* Cs₂In₂Bi₂S (No. 139): PET-MAD-S 1.6 (machine-learned potential) bulk modulus 16 GPa
* ordered Ag₂Si₀.₅Ge₀.₅S₃ (No. 1), uniaxial strain ε = +2% along [100]: PBEsol volume 21.1 Å³ per atom
* In2Hf3N4 (P-3m1): PET-OMat-S (machine-learned potential) shear modulus (Hill average) 61.58 GPa, Young's modulus (Hill average) 160.4 GPa, elastic constant C11 283.8 GPa, elastic constant C12 83.40 GPa, elastic constant C13 56.91 GPa, elastic constant C33 258.8 GPa
* SnMoS₄, nanosheet, +1.6% in-plane biaxial strain: r²SCAN electron affinity 5.93 eV